Q: What does r2SCAN+SOC give for tetragonal SnCo2Mn (P4/mmm, #123)?
A: The mean density of states in a window of roughly ±0.4 eV centred on EF is 0.696 states/eV per atom, the highest spin magnetic moment among all atomic sites is 3.423 μB and the highest atom-resolved orbital moment mL in absolute value is 0.024 μB.
Measurements on SnCo2Mn (L2_1, Fm-3m) find an ordered moment of 3.6 μB (for Mn).

Q: What does HISS give for monoclinic AlScAg2O4 (P2/m, #10) ((1+1) SL)?
A: The computed band-gap energy is 3.79 eV.

Q: What does HSEsol give for trigonal AlNi2Si2 (P-3m1, #164)?
A: The computed band-gap energy is 0.00 eV.

Task: estimate the DFT-HSE06 result for LiLuPdSi (F-43m).
Answer: electron effective mass m* 0.35 m_e

Task: estimate the DFT-r2SCAN result for orthorhombic Ni3Ir3ZrHf (Pmm2, #25) ((1+1) SL).
Answer: formation energy from the elements -0.65 eV/atom

Task: estimate the DFT-HSE06 result for Mo2RuPtSi2 (P21/c) (2 + 2 superlattice).
Answer: mean density of states in a window of roughly ±0.4 eV centred on EF 0.471 states/eV per atom

Q: What does vdW-DF-cx give for orthorhombic SnAuBa (Pnma, #62)?
A: The mean density of states in a window of roughly ±0.4 eV centred on EF is 0.593 states/eV per atom.

Task: estimate the SCAN+rVV10 result for orthorhombic NiCoTa4 (Cmme, #67) ((1+1) SL).
Answer: formation energy from the elements -0.23 eV/atom

Q: What does PET-MAD-S 1.6 (machine-learned potential) give for MgAgHf2Zr2Pd2 (P4mm) (1 + 1 superlattice)?
A: The formation energy from the elements is -0.38 eV/atom.

Q: What does DFT-r2SCAN give for tetragonal ordered Os4Al0.5Ga0.5 (P4/m, #83) ((1+1) SL)?
A: The volume per atom is 14.1 Å³ per atom.

Q: What does DFT-r2SCAN give for monoclinic Cu2PtAg (P2/c, #13) ((4+4) SL)?
A: The formation energy from the elements is -0.01 eV/atom.

Task: estimate the DFT-HSE06 result for cubic BiZnSrNa (F-43m, #216).
Answer: formation energy from the elements -0.47 eV/atom